Computed values

According to r²SCAN + T-matrix, interstitial F in C (Fd-3m) (charge +1) (remark: not checked against measurements; rough, as an atom is too loosely held to be harmonic) has a lowest resonant phonon-scattering frequency, sharp or broad, from the scattering phase shifts of 2.0 THz. According to optB88-vdW//rev-vdW-DF2, the reaction Pt(acac)2(g) + 4 chd(g) → Pt(s) + 2 Hacac(g) + 4 C6H6(g) + 3 H2(g) (Hacac: acetylacetone (enol), acac: acetylacetonate, chd: 1,3-cyclohexadiene) (remark: this method missed its lab check, putting depositions too far uphill) has a ΔE$_{elec}$ of reaction of -2.36 eV, a reaction free energy at 200 °C with each gas at 1 bar of -5.47 eV, a reaction free energy at 300 °C with each gas at 1 bar of -5.97 eV and a reaction free energy at 400 °C with each gas at 1 bar of -6.49 eV. According to r²SCAN, a complex of Zn at a substitutional site and a Cu interstitial in c-elemental silicon (net spin 2 μB at charge +1 and 1 μB at charge 0) (remark: the spin is unsure; the carrier changes its orbital on the way; one charge would lose its carrier to a band; depends on the cell's size; from an extrapolated curve; such barriers missed their lab check, and real ones can be far lower) has a classical activation energy for hole capture at charge 0, from the CC diagram of 0.08 eV. According to harmonic transition-state theory on r²SCAN+rVV10//rev-vdW-DF2, decomposition of RhCl3* to RhCl2* + Cl* on Al/Rh-terminated RhAl(110) preloaded with 5.9 Cl/nm² (A = 1.01 nm²) (remark: the same calculation in rev-vdW-DF2 missed its lab check on clean surfaces' barriers; the saddle has no imaginary mode on a rigid slab; any barrier to entering the layer is left out; may be too fast, as any rise to the separated fragments isn't counted) has a log10 γ (reaction probability per gas-phase collision with the surface, no blocking by the layer, 300 °C) of 0.0. According to HISS, interstitial O in amorphous In-Ga-Zn oxide (In:Ga:Zn = 1:1:2) (at a site where it rests at charge 0 as a peroxide ion, with O bonded to Zn at 1.97 Å, In at 2.17 Å, and O bonded to Zn at 2.06 Å, Zn at 2.06 Å, Zn at 2.41 Å) (remark: a learned potential made the glass; not checked against measurements, and a related check on crystals missed; a single hole may be bound too weakly; one site in one model) has an effective electron correlation energy (U) of -1.28 eV. According to HISS, a Si dangling bond (backed by two O and one Si) with Al in place of the Si near the interface of SiO2 on Si(110) (1.4 Å into the amorphous SiO2 from interface 1) (remark: one site in one model; shallow levels aren't counted) has a stable charge state throughout the Si band gap of 0.00 e. At the HSE level, a complex of a C-on-Si antisite defect and interstitial C in 4H-carborundum (4H polytype, charge +1, spin 1/2, on the quasi-cubic site of Si, about Cs symmetry, nucleus: Si with 4 C at 1.86 to 1.89 Å, 2.6 Å from the atom with the most spin, mean of 2 alike) shows a net unpaired spin inside the atomic Voronoi polyhedron of 0.027 electrons, a local s-channel spin population (PAW-sphere projection) of 0.005 electrons, a l = 1 component of the spin population in the atom's PAW sphere of 0.006 electrons and an integrated d spin density inside the atomic PAW sphere of 0.005 electrons. According to r²SCAN on HSE06 geometries, Y on Ge's site in α-quartz GeO2 (P3121) (charge +1, spin 1, about C1 symmetry, nucleus: O with 2 Ge at 1.75 to 1.76 Å, 5.36 Å from the atom with the most spin) (remark: a lower, rearranged state exists; the ground state is unsure) has a ¹⁷O NQCC of -6.99 MHz and a net unpaired spin inside the atomic Voronoi polyhedron of 0.033 electrons. According to GGA-PBEsol, a random distribution of Ag on the Ru sublattice of elemental ruthenium (P6$_3$/mmc, #194) (3.1 per 100 lattice sites) has a root-mean-square displacement of atoms from their ideal lattice positions of 0.03 Å and a maximum principal strain relative to the perfect crystal at equal volume, in any cell, ±2 percentage points of 0.2 %. According to HSE06+D3(BJ)//r²SCAN+rVV10, Mg_4/m-HfO$_2$($\bar{1}$11) (clean surface) (unreacted with the surface) (remark: the same calculation in r2SCAN+rVV10 missed its lab check; the flat form isn't level) has an energy of the non-flat (heaped or upright) geometry referenced to the flat-lying geometry of 0.21 eV. At the RPBE//rev-vdW-DF2 level, the reaction Al(C2H5)2(EtCp)* → Al(C2H5)(EtCp)* + C2H5* on Al-terminated Ni2Al3(10-11) (remark: this method puts whole depositions too far uphill; an adsorbate's ring lies on the surface, and has nearly left its metal) shows a ΔE$_r$ (each adsorbed species calculated separately) of -0.61 eV. According to DD-PBE0 on HSE06 geometries, C on Al's site next to Zn on Al's site in α-Al2O3 (R-3c) (charge +3, spin 3/2, about C3 symmetry, nucleus: Al with 6 O at 1.81 to 2.03 Å, 1.93 Å from the atom with the most spin, mean of 3 alike) (remark: a state with opposed spins is lower; the ground state is unsure) has a ²⁷Al quadrupolar coupling constant of 4.83 MHz and a net unpaired spin inside the atomic Voronoi polyhedron of -0.008 electrons. At the PBEsol on rescaled r²SCAN geometries level, Cl$_{i}$ migration in iridium monosilicide (Pnma, #62) (remark: not checked against measurements; the small cell strains the interstitial, raising its energy; the small cell strains the saddle, raising its energy) shows a migration barrier for 3D diffusion without ZPE correction of 1.35 eV and a ZPE-corrected 3D migration barrier (ZPE from r2SCAN) of 1.34 eV. According to r²SCAN + one-dimensional multiphonon theory with HSE06 coupling, a complex of an As substitutional on Si and a C substitutional on O in α-quartz silicon(IV) oxide (net spin 1 μB at charge 0 and 0 μB at charge -1) (remark: it has rearranged away from the named sites; depends on where the coupling is taken; such values missed their lab check badly, and real capture can be far faster) has a direct nonradiative multiphonon electron capture cross section at T = 300 K, initial charge state 0 of 1.6e-17 cm². According to PBE0-D3(BJ)//ωB97X-D3(BJ), the gas-phase dissociative electron attachment e⁻ + Te(NH2)(OtBu) → Te(NH2) + OtBu⁻ (remark: not checked against measurements) has a 0 K thermochemical threshold energy of 0.60 eV. According to ωB97M-V/SMD//B3LYP-D4, the Si-H bond of SiH$_2$(SiH$_3$)-H, a model cluster for silicon, oxidized by aqueous H$_2$O$_2$ in the presence of NH$_3$ (3 further explicit waters, etchant at 1 mol/L, its parts already together, multistep oxidation) (remark: this method missed its lab check) has a largest free energy barrier at 25 °C measured from the reactants or any preceding minimum of 112.7 kJ mol⁻¹ and a lg(k/s⁻¹) per bond from Eyring theory at 25 °C and c(preassociated etchant) = 1 mol/L of -7.0. At the rev-vdW-DF2 level, the reaction Ir(MeCp)(chd)* → Ir(MeCp)* + chd* on Ir(211) precovered with 5.5 H per nm² (1.82 nm² cell, chd: 1,3-cyclohexadiene) (remark: this method missed its lab check on clean surfaces' barriers; the clean surface's value is doubtful) shows a transition-state energy relative to that on the clean surface, both referenced to the gas phase of 1.16 eV. According to HSE06 on r²SCAN+rVV10 geometries, w-GaN:In with In at 16.7% of cation sites ((0001) film at 0% biaxial strain, one quasi-random Ga40In8N48 cell, uniform polarization reversal through the layered hexagonal structure) has a computed band gap E$_g$ (at the transition state) of 2.8 eV. At the r²SCAN ΔSCF on r²SCAN+rVV10 geometries level, a surface Zn atom (bonded to 4 O; 1.2 Å below the adsorbate-free surface's top heavy atom) beside intact adsorbed trisilylamine on hydroxylated wurtzite ZnO(0001) (5.6 bridging OH/nm²) (coverage 0.92 per nm²) (remark: its lab check passed, but had no case like this; the slab has an unscreened polarization field; the slab's own field lowers the top's lines by roughly 0.2 eV against the substrate's; at best metastable, as a reacted form is lower; a bond of the surface opens) shows a Zn 2p3/2 chemical shift referenced to the substrate's own Zn 2p3/2 line of 0.55 eV and a Zn 2p3/2 core-level shift excluding final-state screening, relative to the same line of the substrate of 0.44 eV. At the ωB97M-V/SMD//B3LYP-D4 level, the aqueous-phase reaction between S(O)$_2$(OH)(OOH) and GeH(OH)(GeH$_3$)$_2$ forming H$_2$SO$_4$ and GeH(OH)(GeH$_3$)(OGeH$_3$) (undissociated molecules at 1 mol/L in pure water, no explicit solvent) (remark: checked against only a few measurements) shows a Gibbs free energy of reaction at 25 °C of -389.9 kJ mol⁻¹ and a reaction electronic energy of -394.9 kJ mol⁻¹. According to r²SCAN, a free-standing 2.84 nm thick (111) film of Al2Sc (Fd-3m) (25 atomic layers, both faces Al-terminated and cut 1.64 Å above the next Sc layer) (remark: this method missed its lab check on elements' work functions) has a work function of 4.38 eV. At the r²SCAN level, W-segregated Rh(111)/wz-AlN(000$\bar{1}$) coincidence interface, N-terminated (one solute atom per 0.75 nm², matched at 4:3 surface cells, rotated by 30°, AlN strained by -0.1% and -0.1%) (remark: not checked against measurements; an idealized interface, with no sites tried inside the AlN; includes a transfer of charge that parted faces wouldn't have) shows an E$_{seg}$,FS (solute, bulk Rh substitutional site to AlN fracture surface, negative if bound) of -0.43 eV. According to GGA-PBEsol, the band of the antisymmetric Si-Cl stretch of Cl bonded to Si (mixed with the symmetric Si-N stretch of NH bonded to two Si; 2 modes per cell) at the reacting site after the step N-H* + SiCl4 → N-SiCl3* + HCl on β-Si3N4(0001) with 6.0 NH2 and 6.0 NH per nm² (1.5 nm² cell) (remark: the product may have lower forms) has an avg. bond length (stretching bonds) of 2.056 Å. According to ωB97M-V/SMD//B3LYP-D4, the second transition state in the aqueous cleavage of the Ti-O bond of TiF3-OSi(OH)3 (a cluster model of a silicate of Ti) by HF (3 further explicit waters, etchant at 1 mol/L, a path on which the metal first binds the new group; at this point: H transfer) has a Wiberg bond order (WBO) of the titanium–oxygen bond to the leaving group of 0.45, a q$_{IAO}$(central Ti) of 1.65 e and an IAO charge on the leaving O of -0.93 e.